According to DFT-r2SCAN, Mg_i diffusion in hexagonal V2AlC in P6_3/mmc (remark: a structure wasn't relaxed in its final electronic state) has a μ(Mg) at the transition state of 0 μ_B, a relaxation volume at the saddle point of 18.8 Å^3, a shortest Mg-Al interatomic distance at the saddle point of 2.27 angstrom and a shortest Mg-V interatomic distance at the saddle point of 2.66 angstrom.
According to HISS, interstitial hydrogen near the interface between GeO2 and Ge(110) (0.9 Å inside a-GeO2 from interface 2, O coordination number 1 (q = +1) and 1 (q = -1)) (remark: one site in one model; includes a wider rearrangement of the stack; the H stays a proton, with its electrons on the stack's own atoms; the same calculation in HSE06 missed its lab check) has a (+1/-1) charge transition level above the Ge VBM of 0.74 eV.
At the DFT-r2SCAN level, an added Cl atom (bonded to 6 Ti at 2.33 to 2.49 Å; 0.9 Å into the electrode from the electrode's outer plane that the polarization points towards) at Cl on N's site (0.9 Å into the electrode from the electrode's outer plane that the polarization points towards) in a stack of orthorhombic Hf0.5Zr0.5O2 between TiN(111) electrodes with 5.6 more O per nm² (remark: one small model of the interface; the oxide has a head-to-head domain wall) shows a q_Bader(Cl) in the ground state of -0.91 e.
According to DFT-r2SCAN, a Ga atom (bonded to 4 O at 1.79 to 1.89 Å) in amorphous Ga-Zn oxide (Ga:Zn = 1:2) (defect-free, quenched sample 6) (remark: such values missed their lab check; a learned potential made the glass; the sign means little, as η is near 1) has a ⁷¹Ga C_Q of -18.2 MHz and an EFG tensor asymmetry of 0.92.
According to r²SCAN+rVV10, the band of the Si-O stretch of OH bonded to Si (mixed with the motion of the slab's own bonds; bend of OH bonded to Si; 5 modes per cell) at the reacting site before the step O-Hf(C5H5)(OH)2* + H2O → O-Hf(OH)3* + CpH (earlier: HfCp(NMe2)3 binds at O-H and loses NMe2 as HNMe2, then H2O replaces the grafted group's NMe2 with OH, releasing HNMe2 (twice)) on (101) surface of α-cristobalite SiO2 with 4.9 Q³ silanols/nm² (supercell cross-section 1.6 nm²) (remark: not checked against measurements) has an infrared intensity per cell for polarization perpendicular to the surface of 280 km/mol.
At the optB88-vdW//rev-vdW-DF2 level, the splitting of surface-bound H2O into surface-bound OH and H on the ruthenium (10-15) surface already carrying 1.8 ethylcyclopentadienyl ligands per square nanometer (cell cross-section 1.69 nm^2) (remark: not checked against measurements) shows a ΔE of reaction with adsorbates at infinite separation of -0.84 eV.
According to DFT-r2SCAN, a Zn atom (bonded to 4 O; to 5 O without the defect; 2.50 Å from the defect) at an O vacancy holding one H (charge -1; as H on metal; the missing O was bonded to 1 In, 1 Ga and 1 Zn; nearest metals Ga at 1.8 Å, Zn at 2.5 Å, In at 2.6 Å, Zn at 3.0 Å and In at 3.5 Å) in amorphous 4:2:3 indium-gallium-zinc oxide (remark: such values missed their lab check; a learned potential made the glass; it may ionize in a larger cell; metals trap two of the electrons, and in HSE06 such forms are almost never as stable as charge +1) has a ⁶⁷Zn quadrupole coupling C_Q (eQV_zz/h) of 48.0 MHz and an EFG tensor asymmetry of 0.21.
According to DFT-r2SCAN, a platinum atom occupying a tin lattice site in ordered inverse spinel Zn2SnO4 in P4_122 has a Q_Bader(Pt), q = +2 of 1.74 e, a Q_Bader(Pt), q = +1 of 1.72 e and a Q_Bader(Pt), q = 0 of 1.57 e.
According to r²SCAN molecular dynamics, the recoil ejection of AlCl from the surface of OH-bearing amorphous Al2O3 in reconstructed form, with OH exchanged for Cl at 5.4 per nm² (kick along the outward normal to the group fragment of 1 Al and 1 Cl as a whole with ligands that it shared with its neighbours, which has 3 Al-O and 1 Cl-Al bonds to the surface and whose Al lies 3.80 Å below the highest atom, 1.11 nm² cell at 0 K, one trajectory after a recoil of 28.84 eV) (remark: a learned potential made the glass) has a magnetic moment within the fragment of 1 Al and 1 Cl's atomic spheres (at 47.98 fs) of 0.52 μB, a magnetic moment within the fragment of 1 Al and 1 Cl's atomic spheres (at 56.17 fs) of 0.52 μB, a magnetic moment within the fragment of 1 Al and 1 Cl's atomic spheres (at 64.92 fs) of 0.47 μB, a magnetic moment within the fragment of 1 Al and 1 Cl's atomic spheres (at 73.92 fs) of 0.40 μB, a magnetic moment within the fragment of 1 Al and 1 Cl's atomic spheres (at 84.36 fs) of 0.31 μB and a magnetic moment within the fragment of 1 Al and 1 Cl's atomic spheres (at 94.08 fs) of 0.23 μB.
According to ωB97M-V//ωB97X-D3(BJ), the gas-phase dissociative electron attachment e⁻ + Ti(NMe2)3(O2CH) → Ti(NMe2)3⁻ + O2CH (remark: not checked against measurements; a ground state's spin is unsure) has a minimum energy thermochemically required for the reaction at 0 K of 4.90 eV.
According to RPBE ΔSCF on r²SCAN+rVV10 geometries, a Pt atom (bonded to 4 C, and to 4 Mo of the surface) of intact adsorbed Pt(MeCp)Me3 on pristine Mo(110) (surface coverage 0.89 nm⁻²) (remark: not checked against measurements; partly dissociated, with a bond stretched by over 18%; less sure for a transition metal in a compound) has a core-level Pt 4f7/2 binding-energy shift (relative to Pt bonded to 8 C in gaseous Pt(MeCp)Me3, after adding the adsorbate-free surface's work function) of -1.57 eV.
At the LAK on r²SCAN geometries level, an In atom (bonded to 5 O; 3.98 Å from the defect) at interstitial H (charge -1; as H on metal; nearest metals Zn at 1.6 Å, In at 2.0 Å, In at 2.7 Å, Ga at 3.1 Å and In at 3.4 Å) in amorphous 3:1:1 indium-gallium-zinc oxide (remark: such values missed their lab check, which had only other elements; a learned potential made the glass; usually not the lowest form at this charge) shows an indium-115 quadrupolar coupling C_Q of 314 MHz.